At the r²SCAN level, Pd2Ni6Ge7Si (Pm) (-1% biaxial strain in the (001) plane) shows a density of states within about 0.4 eV of the Fermi energy of 0.301 states/eV per atom, an energy difference ΔE with respect to the unstrained lattice of 2.344 meV per atom and an average of the two in-plane principal stresses (tension taken as positive) of -2.416 GPa.

At the GGA-PBE level, WMo₂C₃ (P6̄m2, hexagonal) shows a density of states within about 0.4 eV of the Fermi energy of 0.205 states/eV per atom.

At the GGA-PBE level, Nb₅P₆ (P6₃/mcm, hexagonal) shows a density of states within about 0.4 eV of the Fermi energy of 0.481 states/eV per atom.

At the DFT-LDA level, GeWO₅ (Pmma, orthorhombic) (+0.5% uniaxial deformation along [100]) (remark: doubtful) shows a density of states within about 0.4 eV of the Fermi energy of 0.170 states/eV per atom.

According to r2SCAN+SOC, W2C (Pbcn) has a density of states within about 0.4 eV of the Fermi energy of 0.455 states/eV per atom.

At the GGA-PBEsol level, W₆AlSiC₄ (P6̄m2, hexagonal) shows a density of states within about 0.4 eV of the Fermi energy of 0.606 states/eV per atom.

At the GGA-PBE level, In₃Na₅O₄ (P2, monoclinic) shows a density of states within about 0.4 eV of the Fermi energy of 0.137 states/eV per atom.

At the DFT-LDA level, PbMoCSn (P3m1, trigonal) shows a density of states within about 0.4 eV of the Fermi energy of 0.756 states/eV per atom.

According to GGA-PBEsol, ScRh₆C₂Se₂ (Pm, monoclinic) ((010)-plane biaxial strain: +2%) has a density of states within about 0.4 eV of the Fermi energy of 0.610 states/eV per atom and an average of the two in-plane principal stresses (tension taken as positive) of 2.988 GPa.

At the r²SCAN level, V₆CN₅ (P2/m, monoclinic) ((001)-plane biaxial strain: +2%, cell clamped out of plane) shows a density of states within about 0.4 eV of the Fermi energy of 0.826 states/eV per atom, an energy difference ΔE with respect to the unstrained lattice of 15.89 meV per atom and an average of the two in-plane principal stresses (tension taken as positive) of 14.11 GPa.

At the PBE+SOC level, Ga₃N₂Sb (P3m1, trigonal) (remark: doubtful) shows a density of states within about 0.4 eV of the Fermi energy of 0.207 states/eV per atom.

According to GGA-PBEsol, Sr₂TiRuO₆ (P4/mbm, tetragonal) has a density of states within about 0.4 eV of the Fermi energy of 0.302 states/eV per atom, a spin polarisation of the electronic states near the Fermi level of -13.96 % and a maximum local spin moment of 0.780 Bohr magnetons.

According to DFT-LDA, YSc₆N₇ (R3̄m, rhombohedral) has a density of states within about 0.4 eV of the Fermi energy of 0.045 states/eV per atom.

At the r2SCAN+rVV10 level, ReSO₆ (I4/mmm, tetragonal) (at p = 7.5 GPa) shows a density of states within about 0.4 eV of the Fermi energy of 0.272 states/eV per atom.

According to GGA-PBE, TaSiC₂ (P3m1, trigonal) has a density of states within about 0.4 eV of the Fermi energy of 0.238 states/eV per atom.

At the rVV10 level, Si₃Sb₄ (P6₃/m, hexagonal) shows a density of states within about 0.4 eV of the Fermi energy of 0.334 states/eV per atom.